Crystal & Symmetry & System & Method & Remark & Result \\
\hline
rutile TiO2 & P42/mnm & La on Ti's site, with the pure elements as reservoirs & r2SCAN with HSE06 band edges & not converged with the cell's size; not checked against measurements & formation energy with Fermi level in mid gap 2.42 eV; most stable charge with Fermi level in mid gap -1 e \\
F on O's site in amorphous Ga-Zn oxide (Ga:Zn = 1:5) & - & at an O site originally bonded to Zn at 1.89 Å, Zn at 1.94 Å, Zn at 1.96 Å, Zn at 2.19 Å & HISS & a learned potential made the glass; not checked against measurements; one site in one model & reaction energy of filling the O vacancy (negative if favourable) (from ½F2, charge 0 when empty and +1 when filled, Fermi level at the conduction band minimum) -3.70 eV; reaction energy of filling the O vacancy (negative if favourable) (from ½F2, charge +2 when empty and +1 when filled, Fermi level at the conduction band minimum) -4.88 eV \\
an N vacancy near the interface of SiO2 on Si3N4 & - & 5.8 Å into the amorphous Si3N4 from interface 1, at a site bonded to 3 Si & r²SCAN & one site in one model; shallow levels aren't counted; includes a wider rearrangement of the stack; probably a metastable form & stable charge with the Fermi level at the VBM of amorphous Si3N4 1 e; stable charge with the Fermi level at the CBM of amorphous Si3N4 -3 e \\
O adatom on Ir(111) precovered with 5.0 O atoms per nm² & - & A = 1.61 nm² & r2SCAN+rVV10//rev-vdW-DF2 & the same calculation in rev-vdW-DF2 missed its lab check on clean surfaces; the clean surface's cell may differ in width & change in adsorption energy from the clean surface (positive if weaker) 0.28 eV \\
dimerized Si(100) (2×1) with a monolayer of H, one on each dimer atom & - & Cl atom (bonded to Nb; Cl-Nb 2.33 Å; one of 4 alike) of intact adsorbed NbCl5, θ = 0.85 nm⁻² & r2SCAN+rVV10 & - & height above the adsorbate-free surface's top heavy atom 3.2 Å \\
clean Cu$_2$O(111) slab & - & reaction Cu* + Htfac(g) → Cu vacancy holding 1 H + Cu(tfac)(g) (tfac = trifluoroacetylacetonate) at a top Cu atom (originally bonded to 1 O), cell area 1.24 nm² & r2SCAN+rVV10 & this method missed its lab check on which materials etch; its electronic state is in doubt & overall reaction energy per atom removed 1.67 eV \\
wurtzite gallium nitride & - & antimony dopant on a nitrogen site (SbN), total magnetic moment 2 μB for q = +2 and 1 μB for q = +1 & HSE06 & the spin is unsure; such energies were too low in their lab check & vertical emission energy if radiative (electron capture at charge +2) 2.15 eV; vertical photoionization energy (electron release from charge +1) 3.13 eV; vertical emission energy if radiative (hole capture at charge +1) 0.08 eV; vertical photoionization energy (hole release from charge +2) 1.07 eV \\
gas-phase dissociative electron attachment e⁻ + SiH(OMe) → Si(OMe) + H⁻ & - & - & CCSD(T)//ωB97X-D3(BJ) & not checked against measurements & thermochemical threshold energy at 0 K 2.46 eV \\
beta-silicon nitride & - & hafnium dopant on a silicon site (HfSi), charge state 0, 1×10²⁰ defects per cm³ & HSE06 (partly with r2SCAN force constants) + T-matrix and Boltzmann transport & the same calculation in r2SCAN missed its lab check; this method makes the pure crystal's conductivity far too high & lattice thermal conductivity at 300 K (perpendicular to c) 43.4 W/(m K); lattice thermal conductivity at 300 K (along c) 81.7 W/(m K) \\
F sitting interstitially at the (131) twin boundary in TiSi$_2$ (C54 structure) & - & most stable site, one solute atom per 0.73 nm², with a the shortest axis and c the longest & r²SCAN & - & shortest F-Si distance from the solute 1.83 Å; shortest F-Ti distance from the solute 2.08 Å; Bader charge of the F solute -0.94 e; Voronoi volume of the F solute 11.0 Å³ \\
the C11b MoSi2(110) / about 5 Å of melt-quenched TaN / C11b MoSi2(110) junction & - & the lowest in energy of 3 small samples, listed from the bottom up, close-packed rows parallel & RPBE & the same calculation in r2SCAN missed its lab check; a learned potential made the glass & rigid work of separation (at the weakest rigid cut) 3.16 J/m²; relaxed work of separation (at the weakest rigid cut) 1.73 J/m²; rigid work of separation (between the lower MoSi2 and the TaN) 3.79 J/m²; rigid work of separation (between the TaN and the upper MoSi2) 3.16 J/m² \\
rearranged form of bare monoclinic HfO2(001), after replacing 11.4 O per nm² by S & - & reaction O(surface) + 1/2 S2(g) → S(surface) + 1/2 O2(g), cell area 1.05 nm² & rev-vdW-DF2//r2SCAN+rVV10 & not checked against measurements; a rebuilt layer, which a real surface needn't reach & mean reaction energy (from zero up to this coverage) 2.03 eV \\
amorphous InGaZnO4 & - & O atom (neighbours Ga at 1.81 Å (which has 4 O), Zn at 1.96 Å (4 O), In at 2.00 Å (4 O); 2.56 Å from the defect) at an O vacancy (charge +2; the missing O was bonded to 2 In and 1 Zn; nearest metals In at 2.0 Å, In at 2.1 Å, Zn at 2.8 Å, Zn at 3.5 Å and Ga at 3.6 Å), 1 eV broadening, energy scale calibrated to ZnO's measured peak & r2SCAN with a full core hole & not checked against measurements; a learned potential made the glass; includes a lasting rearrangement of the glass & peak cross-section of the O K-edge absorption (1st of 2 peaks) 0.94 Mb; peak cross-section of the O K-edge absorption (2nd of 2 peaks) 0.39 Mb \\
the reaction Ru(chd)(CO)3* → Ru(cyclo[CH2CHCHCHCHCH])(CO)3* + H* on Ru(0001) precovered with 10.1 O per nm² & - & 1.59 nm² cell, chd: 1,3-cyclohexadiene & RPBE//rev-vdW-DF2 & the clean surface's cell may differ in width; it binds differently on the clean surface; the top lies below the separated reactants or products & energy of the transition state less that on the clean surface, both relative to the gas 1.22 eV \\
amorphous In-Ga-Zn oxide (In:Ga:Zn = 4:1:1) & - & In atom (neighbours O at 2.09, 2.09, 2.11, 2.14 and 2.17 Å; nearest metal In at 3.14 Å; 2.36 Å from the defect) at an O vacancy (charge +1; the missing O was bonded to 3 In and 2 Zn; nearest metals In at 2.4 Å, Zn at 2.4 Å, In at 2.5 Å, Zn at 2.5 Å and In at 2.6 Å) & HSE06 on r2SCAN geometries & not checked against measurements; a learned potential made the glass; it may ionize in a larger cell; this method's Ga and In couplings were 30 to 70% too small in two measured radicals; the isotropic part lacks core polarization; this form is never the stable one in HSE06 & isotropic ¹¹⁵In hyperfine coupling 84.9 MHz; principal ¹¹⁵In hyperfine value (smallest in size) 81.0 MHz; principal ¹¹⁵In hyperfine value (middle in size) 81.3 MHz; principal ¹¹⁵In hyperfine value (largest in size) 92.3 MHz \\
carbon & Fd-3m, No. 227 & cerium at a substitutional site (CeC), charge state 0, 1×10²⁰ defects per cm³ & PBEsol (partly with r2SCAN force constants) + T-matrix and Boltzmann transport & the same calculation in r2SCAN missed its lab check; from a small supercell, whose images affect the defect strongly & lattice thermal conductivity at 300 K (with only the defect's mass change) 513 W/(m K); lattice thermal conductivity at 300 K (with only the defect's force-constant change) 510 W/(m K) \\
HfZrO4 & P-1 & W on Hf's site, an ordered alloy & HSE06 & - & distance from the W atom to its nearest neighbour, O (charge +2) 1.85 Å; displacement of the W atom from the lattice site (charge +2) 0.03 Å; distance from the W atom to its nearest neighbour, O (charge +1) 1.91 Å; displacement of the W atom from the lattice site (charge +1) 0.05 Å; distance from the W atom to its nearest neighbour, O (charge 0) 2.02 Å; displacement of the W atom from the lattice site (charge 0) 0.04 Å \\
α-cristobalite SiO$_2$(101) slab with single (Q3) silanols at a coverage of 4.9 nm⁻² & - & C atom (in C3H8Si; bonded to 2 H and Si) of the adsorbed product of the step O-SiMe3* + H → O-SiMe2(CH2)* + H2 (earlier: SiMe3(NMe2) binds at O-H and loses NMe2 as HNMe2), θ = 0.61 nm⁻² & PBEsol ΔSCF on r2SCAN+rVV10 geometries & not checked against measurements; the product may have lower forms; less sure, as electrons probably drifted into a level that the hole pulls down; about the mean of a spin-split line & core-level C 1s binding-energy shift (relative to C bonded to 3 H and Si in gaseous SiMe3(NMe2)) 0.70 eV \\
amorphous Ta$_2$O$_5$ film surface with an areal OH density of 4.7/nm² & - & reaction OH* + aniline → NHPh* + H2O, supercell area of 1.27 nm² & rev-vdW-DF2//r2SCAN+rVV10 & r2SCAN+rVV10 missed its lab check on barriers; one patch of a glass that a learned potential made; the slab has a lower form & activation barrier (from the adsorbed state) 1.34 eV; transition-state energy (relative to the separated reactants) -0.02 eV \\
β-Ga$_2$O$_3$ (space group C2/m) doped with 9.5×10²⁰ cm⁻³ Cl substituting for 1.67% of the O & - & periodic array of neutral dopants, site beside 3 Ga (1 of them tetrahedral), at the undoped r2SCAN lattice, no spin-orbit coupling & TASK on r2SCAN geometries & the same calculation in HSE06 missed its lab check & Fermi level above the valence band edge 4.995 eV; rise of the absorption edge 0.948 eV; optical effective mass of the electrons 0.442 m_e; unscreened plasma energy 1.72 eV \\
anation of aqueous [VF(H$_2$O)$_5$]²⁺ by F⁻ yielding [VF$_2$(H$_2$O)$_4$]⁺ + H$_2$O & - & - & ωB97M-V/SMD//B3LYP-D4 with 12 explicit outer waters & this method missed its lab check; the method's mean absolute error on like measurements is 1.8 log units & log10 of the binding constant at 25 °C 5.7; standard Gibbs energy of reaction at 25 °C -32.6 kJ/mol \\
Zr5Ni4Al & P4/m & r2SCAN structure & r²SCAN & - & product ρλ of resistivity and mean free path (constant mean free path, along a) 26.8 ×10⁻¹⁶ Ω m²; product ρλ of resistivity and mean free path (constant mean free path, along c) 13.7 ×10⁻¹⁶ Ω m²; product ρλ of resistivity and mean free path (constant mean free path, from the conductivity's mean over directions) 20.3 ×10⁻¹⁶ Ω m² \\
the third transition state in the aqueous cleavage of the Si-Ge bond of Si(OH)3-GeH3 (a cluster model of SiGe) by OH⁻ & - & 3 further explicit waters, etchant at 1 mol/L, associative path; at this point: H transfer & ωB97M-V/SMD//B3LYP-D4 & - & intrinsic atomic orbital charge on the central Si 1.90 e; intrinsic atomic orbital charge on the leaving Ge -0.08 e \\
amorphous indium gallium zinc oxide with an atomic ratio of In:Ga:Zn = 2:1:1 & - & O atom (bonded to 2 In and 2 Zn; to 1 In and 3 Zn without the defect; 3.58 Å from the defect) at interstitial H (charge -1; as a hydroxyl; nearest metals Ga at 2.4 Å, In at 2.7 Å, In at 2.9 Å, Zn at 2.9 Å and In at 3.1 Å) & LAK on r2SCAN geometries & such values missed their lab check; a learned potential made the glass; the structure isn't a minimum in HSE06; it may ionize in a larger cell; metals trap two of the electrons, and in HSE06 such forms are almost never as stable as charge +1; includes a lasting rearrangement of the glass & quadrupole coupling C_Q of ¹⁷O 3.81 MHz \\
h-boron nitride & P6$_3$/mmc, No. 194 & gold dopant on a boron site (AuB) & DD-RSH-CAM & - & highest stable charge 1 e; lowest stable charge -2 e \\
gas-phase reaction IrCl2 → IrCl + Cl & - & - & a collision-limit estimate on r2SCAN-D4//PBE0-D3(BJ) & not checked against measurements; spin-orbit coupling is treated only roughly & log10 of an upper bound on the high-pressure rate constant in s⁻¹ (200 °C) -29.1; log10 of an upper bound on the high-pressure rate constant in s⁻¹ (300 °C) -21.1; log10 of an upper bound on the high-pressure rate constant in s⁻¹ (400 °C) -15.5 \\
hafnium nitride & Fm-3m, No. 225 & interstitial sodium (Na$_\text{i}$) & PBEsol on r2SCAN geometries & not checked against measurements & solution energy (against bulk Na) 9.90 eV \\
the reaction N(CH3)2* → CH3NCH2* + H* on Rh(111) & - & - & optB88-vdW//rev-vdW-DF2 & not checked against measurements & reaction energy (each species adsorbed separately) -0.24 eV \\
acidic hydrolysis of Si(NH$_2$)(OH)$_2$-OSiH$_3$ (a SiON cluster model) at the Si-O bond by H$_3$O⁺ in aqueous solution & - & 3 additional explicit H₂O, etchant at 1 mol L⁻¹, alternative pathway (associative) rather than the lowest found & PBE0-D3(BJ)/SMD//B3LYP-D4 & this method missed its lab check & Gibbs energy barrier at 25 °C (largest rise from the reactants or any minimum reached first) 43.0 kJ/mol \\
gaseous InMe2(tBu) & - & name: (tert-butyl)dimethylindium & ωB97M-V//ωB97X-D3(BJ) & - & C 2p share of the orbital emptied by vertical ionization 63 %; H 1s share of the orbital emptied by vertical ionization 16 %; In 5p share of the orbital emptied by vertical ionization 12 %; root-mean-square radius of the orbital emptied by vertical ionization 2.1 Å \\
interstitial N at the (211) twin boundary in θ-CuAl2 & - & one impurity atom per 0.74 nm² & r²SCAN & not checked against measurements & segregation energy from an interstitial site in bulk CuAl2 (negative if bound) (most stable site) -0.22 eV \\
gaseous OsF2 & - & name: osmium difluoride & ωB97M-V//ωB97X-D3(BJ) & - & Os 5d share of the orbital emptied by vertical ionization 100 %; root-mean-square radius of the orbital emptied by vertical ionization 1.1 Å \\